First-principles data

r²SCAN+rVV10 predicts that one Kr atom in Al3O3N in the amorphous state (at rest in the lowest-energy site of one cell, centered 2.1 Å from the nearest atom of the pristine glass, shortest contact Kr–Al 2.51 Å) (remark: a learned potential made the glass; bonds of the glass change) has an atoms-in-molecules (AIM) charge on krypton of -0.06 e, a displacement of the most displaced atom of the amorphous host of 0.57 Å and an energy cost of deforming the glass of 1.00 eV.